Simulation summary

(42-61) twin boundary in hcp ruthenium by DFT-r2SCAN (remark: not checked against measurements) => reversible work of separation into plain, relaxed crystal faces 5.02 J/m², single-crystal cleavage work parallel to the boundary planes 7.04 J/m²
addition MoO2Br2(g) + N2H4(g) → MoO(NH2NH)(OH)Br2(g) by transition-state theory with Eckart tunneling on ωB97M-V//ωB97X-D3(BJ) (remark: not checked against measurements; may be far slower at low pressure) => log10 of the high-pressure-limit rate constant (cm³ molecule⁻¹ s⁻¹) at 100 °C -23.4, log10 of the high-pressure-limit rate constant (cm³ molecule⁻¹ s⁻¹) at 200 °C -21.8, log10 of the high-pressure-limit rate constant (cm³ molecule⁻¹ s⁻¹) at 300 °C -20.6, log10 of the high-pressure-limit rate constant (cm³ molecule⁻¹ s⁻¹) at 400 °C -19.8